Simulation summary

ZrSiC2 (P3m1), (0001) biaxial strain, ε = -1.5% by r2SCAN meta-GGA -> (0001) out-of-plane strain 1.076 %
NbTaCr2C4 (R-3m) by HLE17 -> density of states within about 0.2 eV of the Fermi energy 0.334 states/eV per atom, spin polarization P close to the Fermi level 28.94 %, maximum site-projected spin moment 2.745 μB
Bi12HfO20 (I23), +3.6% biaxial strain in the (001) plane, other dimensions held by r2SCAN meta-GGA -> mean nearest-neighbor separation 2.079 Å, shortest Bi–X distance (X in the first shell) 2.067 Å, maximum distance from Bi to its first-shell neighbors 2.280 Å
WRu8 (I4/mmm) by GFN1-xTB (tight binding) -> isotropic shear modulus μ (Hill approximation) 143.1 GPa, aggregate Young's modulus Y (VRH) 352.6 GPa, C11 450.1 GPa, C12 59.06 GPa, C13 152.8 GPa, C33 345.1 GPa
BaPb2O3 (C2/c), at a pressure of 2 GPa by GW (G₀W₀@HSE06) -> calculated smallest valence-to-conduction band gap at the same k-point 3.047 eV, median photon energy hν for optical transitions 6.537 eV
Sn3Hg3Se2Te4 (C2/m), C2/m order with 33% unlike pairs by MS0 -> density of states within about 0.4 eV of the Fermi energy 0.417 states/eV per atom
La3YAu4Pb4 (C2/m) by PET-OMat-S (machine-learned potential) -> formation energy -0.6 eV/atom
Ti4N5 (I4/m) by GFN1-xTB (tight binding) -> atomic volume 9 Å3/atom
URhIn (P-62m), +1.5% biaxial strain parallel to (0001), zero out-of-plane strain by DFT (PBEsol) -> calculated bandgap energy 0.0 eV
AgLaO2 (R-3m) by DFT (PBEsol) -> C33 196.4 GPa, C44 8.58 GPa, νH 0.390
SnSi4C3Ge2 (Imm2), +1% biaxial strain in the (100) plane, other dimensions held by GFN1-xTB (tight binding) -> density of states within about 0.2 eV of the Fermi energy 0.155 states/eV per atom, strain energy per atom 1.617 meV per atom, average in-plane normal stress (+ tensile, − compressive) 1.473 GPa
ZrCo2Ga (Fm-3m), cell parameters taken from ZrPd2Ga by r2SCAN meta-GGA -> density of states within about 0.2 eV of the Fermi energy 1.184 states/eV per atom, average band velocity magnitude at EF 2.404 10⁵ m/s, spin polarization P close to the Fermi level -45.15 %, maximum site-projected spin moment 1.466 μB
CuAgSbO3 (Pc) by r2SCAN meta-GGA (remark: without LO-TO splitting) -> highest phonon wavenumber at q = 0 (without LO–TO splitting) 647 cm-1
ZrIr2Pt (P4/mmm) by r2SCAN meta-GGA -> C13 201.9 GPa, C33 427.7 GPa, C44 196.3 GPa, νH 0.256, polycrystalline longitudinal sound velocity 5.271 km s⁻¹, polycrystalline transverse sound velocity 3.020 km s⁻¹
PtIr2Si2 (P-3m1) by DFT (PBEsol) (remark: without LO-TO splitting) -> highest phonon wavenumber at q = 0 (without LO–TO splitting) 375 cm-1
rhombohedral Sb, under +3% shear between [11-20] and [0001] by BEEF-vdW -> strain energy per atom 1.965 meV per atom, shear stress τ 0.627 GPa
Ti2MoTe6 (C2/m) by r²SCAN+rVV10 -> magnetization M 0.2 μ_B/atom
Sc8Au6ZnIn (C2/m) by PET-OMAD-S (machine-learned potential) -> lowest zone-center optical phonon frequency (negative if imaginary) 28.43 cm-1
wolframite InTaO4 (P2/c) by mBJ -> me* 1.21 m₀
MgInCl5 (Immm) by SevenNet-l3i5 (machine-learned potential) -> formation energy -1.3 eV/atom
LuCu2O4 (I41/a), [001] axis strained uniaxially by +2% by BEEF-vdW -> magnetization M 0.1 μ_B/atom
WSiSe (P4/nmm) by mBEEF -> density of states within about 0.2 eV of the Fermi energy 0.378 states/eV per atom
C10H8Cl2CuI2N2 (P-1) by optB88-vdW -> calculated bandgap energy 0.4 eV
NbTiIr6 (P-6m2) by DFT-LDA -> calculated bandgap energy 0.0 eV